* α-cristobalite SiO2(101) surface with 4.9 single silanol groups per nm², band of the Hf-O stretch of OH bonded to Hf (mixed with the bend of OH bonded to Hf; the 2nd highest in wavenumber of 3 such; one mode per cell) at the reacting site before the step Hf-O-H* + ZrCl4 → Hf-O-ZrCl3* + HCl (earlier: HfCl4 binds at O-H and loses Cl as HCl, then H2O replaces the grafted group's Cl with OH, releasing HCl (three times)), 1.6 nm² per periodic cell: r²SCAN+rVV10 (remark: less sure, as it couples to atoms that were held) contribution of the assigned motion to the band 41 %